DFT results

La_Hf substitutional defect in the Mo(110)/m-HfO₂(010)/Mo(110) heterostructure, within the monoclinic HfO₂ layer, d = 8.0 Å from the electrode's outermost plane, interface 1, 7 O neighbours, 9.4×10¹³ cm^-2 by LAK (remark: one site in one model) => charge state at the electrode's Fermi level -1 e, number of Bader electrons that the electrode gains from the defect -0.26, Bader charge of the La atom 2.17 e